r2SCAN+rVV10 run on a single Rh adatom on Hf(0001) (remark: this method missed its lab check on barriers; the slab's magnetism may be an artefact) finished: activation energy for adatom hopping along the easiest direction = 0.304 eV
PBEsol run on a single B adatom on W(110) (remark: the same calculation in r2SCAN+rVV10 missed its lab check on barriers) finished: activation energy for adatom hopping along the easiest direction = 1.189 eV
PBEsol run on individual V atom on the (100) surface of Pt (remark: the same calculation in r2SCAN+rVV10 missed its lab check on barriers; functionals disagree on its spin) finished: activation energy for adatom hopping along the easiest direction = 1.463 eV, Ea (exchange mechanism, adatom with surface atom) = 0.231 eV
RPBE run on a single W adatom on one layer of pseudomorphic Rh on Cu(111) (remark: not checked against measurements; the added element's arrangement is assumed) finished: activation energy for adatom hopping along the easiest direction = 0.287 eV, Ea (exchange mechanism, adatom with surface atom) = 0.893 eV
rev-vdW-DF2 run on a single Ga adatom on monolayer 1T-PtS2 (remark: the same calculation in r2SCAN+rVV10 missed its lab check on barriers) finished: activation energy for adatom hopping along the easiest direction = 0.127 eV
PBEsol run on a single Bi adatom on Rh(110) (remark: the same calculation in r2SCAN+rVV10 missed its lab check on barriers) finished: activation energy for adatom hopping along the easiest direction = 0.547 eV, Ed (hopping, second easiest direction) = 1.424 eV, Ea (exchange mechanism, adatom with surface atom) = 1.202 eV
HSE06//r2SCAN+rVV10 run on single Al adatom on clean InAs(110) (remark: the same calculation in r2SCAN+rVV10 missed its lab check on barriers; the adatom is metastable, as it's lower once it enters or rearranges the surface; the program warned about an electronic state) finished: activation energy for adatom hopping along the easiest direction = 0.342 eV, Ed (hopping, second easiest direction) = 0.601 eV
r2SCAN+rVV10 run on gold adatom on molybdenum (211) (remark: this method missed its lab check on barriers; the slab's magnetism may be an artefact) finished: activation energy for adatom hopping along the easiest direction = 0.260 eV
rev-vdW-DF2 run on a single Ni adatom on diamond(111), with one H on each top C atom (remark: the same calculation in r2SCAN+rVV10 missed its lab check on barriers; it has partly or wholly broken a bond of the surface) finished: activation energy for adatom hopping along the easiest direction = 0.922 eV
PBEsol run on a single W adatom on Al(111) with Si in a quarter of its top layer (remark: not checked against measurements; the adatom is metastable, as it's lower once it enters or rearranges the surface; it may sink or react before it hops; the added element's arrangement is assumed) finished: activation energy for adatom hopping along the easiest direction = 1.381 eV, Ea (exchange mechanism, adatom with surface atom) = 0.137 eV
r2SCAN+rVV10 run on isolated Ni adatom on monolayer WS2 under 1.5% biaxial tensile strain (remark: this method missed its lab check on barriers) finished: activation energy for adatom hopping along the easiest direction = 0.934 eV
rev-vdW-DF2 run on adsorbed Ta monomer on Ru(0001) with a complete H adlayer occupying the threefold fcc sites (remark: the same calculation in r2SCAN+rVV10 missed its lab check on barriers; the adatom is metastable, as it's lower once it enters or rearranges the surface; it may sink or react before it hops) finished: activation energy for adatom hopping along the easiest direction = 0.626 eV